Calculated properties

DFT-r2SCAN predicts that substitutional yttrium on the osmium site (YOs) in AlOs in Pm-3m (remark: not checked against measurements) has a solution energy (against bulk Y and bulk Os) of 1.48 eV.

PBEsol ΔSCF on r²SCAN+rVV10 geometries predicts that a Ga atom (in C2H7GaNO; bonded to O and N, and to 2 O of the surface) of the adsorbed product of the step O-Ga(NMe2)2* + H2O → O-Ga(NMe2)(OH)* + HNMe2 (earlier: Ga(NMe2)3 monomer binds at O-H and loses NMe2 as HNMe2) on hydroxylated wurtzite ZnO(0001) (5.6 bridging OH/nm²) (adsorbed at a surface density of 0.92 × 10¹⁴ per cm²) (remark: not checked against measurements; the slab has an unscreened polarization field; the product may have lower forms) has a core-level Ga 2p3/2 binding-energy shift (relative to Ga bonded to 3 N in gaseous Ga(NMe2)3) of -2.71 eV.

DFT-r2SCAN predicts that Si on Al's site next to interstitial N in wurtzite AlN in P63mc (charge 0, Cs symmetry, atom: the defect's N, with 1 N, 1 Si and 3 Al as neighbours) has an on-site force constant (stiffest axis, with all other atoms held) of 54.6 eV/Å², an on-site force constant (middle axis, with all other atoms held) of 23.2 eV/Å² and an on-site force constant (softest axis, with all other atoms held) of 5.49 eV/Å².

DD-r²SCAN gives vanadium (V, which isn't a vacancy) on Y's site in cubic Y2O3 in Ia-3 (on the Y site with 6 O neighbours at a mean 2.28 Å, net spin 1 μB at charge +1 and 2 μB at charge 0) a transition level above valence band (+1/0) of 2.94 eV and a transition level below conduction band (+1/0) of 3.88 eV.

binary-encounter-Bethe (BEB) theory on G0W0 levels//ωB97X-D3(BJ) predicts that gaseous SiMe3(OCH2CF3) (name: trimethyl(2,2,2-trifluoroethoxy)silane) (remark: this method missed its lab check) has a peak total electron-impact ionization cross section of 21.1 Å².

r²SCAN ΔSCF on r²SCAN+rVV10 geometries predicts that a Si atom (in C2H7O2Si; bonded to 2 O and C, and to O of the surface) of the adsorbed product of the step O-SiMe(OMe)2* + H2O → O-SiMe(OH)(OMe)* + MeOH (earlier: SiMe(OMe)3 binds at O-H and loses OMe as MeOH) on amorphous SiO2 with 4.1 OH groups/nm² (adsorbed at a surface density of 0.69 × 10¹⁴ per cm²) (remark: its lab check passed, but had no case like this; one small patch, and a learned potential made the glass; the surface is metastable, as it has a lower form; the product may have lower forms) has a core-level Si 2p3/2 binding energy (from the vacuum level of the adsorbate-free surface, calibrated to one measured line) of 107.83 eV, a core-level Si 2p3/2 binding-energy shift (relative to the substrate's own line) of -1.03 eV, an initial-state part of the Si 2p3/2 shift (relative to the substrate's own line) of -1.22 eV and a final-state (screening) part of the Si 2p3/2 shift (relative to the substrate's own line) of 0.19 eV.

r²SCAN + T-matrix and Boltzmann transport gives substitutional platinum on the silicon site (PtSi) in 3C-CSi in F-43m (defect charge +1, spin moment 1 μB, 1×10²⁰ defects per cm³, phonon-electron scattering not included) (remark: this method missed its lab check on dopants that give free carriers; leaves out scattering by the defect's spin or reorientation; rough, as its electronic state depends on the k-points; sensitive to a small gap between the defect's levels) a lattice thermal conductivity at 300 K (with only the defect's mass change) of 174 W/(m K).

transition-state theory on RPBE with r²SCAN+rVV10's prefactor gives an individual Pd adatom at the Ag(111) B-step with triangular microfacets (remark: the same calculation in r2SCAN+rVV10 missed its lab check on barriers) a rate per path of descending the step by a hop (25 °C) of 470 s⁻¹, a rate per path of descending the step by a hop (100 °C) of 37000 s⁻¹, a rate per path of descending the step by a hop (250 °C) of 5.5e+06 s⁻¹ and a rate per path of descending the step by a hop (400 °C) of 8.6e+07 s⁻¹.